PBE+D3(BJ) predicts that trigonal Ag₂MnSiO₄ [P3̄m1, no. 164] (+3% (0001) biaxial strain) has a density of states within about 0.2 eV of the Fermi level of 0.231 states/eV per atom, a spin polarisation near the Fermi level of -63.02 %, a largest spin moment on one atom of 2.615 μB and a mean in-plane stress, positive in tension of 9.616 GPa.

PBE predicts that RuNiSi4 [R-3m] (at 7.5 GPa) has a density of states within about 0.2 eV of the Fermi level of 0.342 states/eV per atom.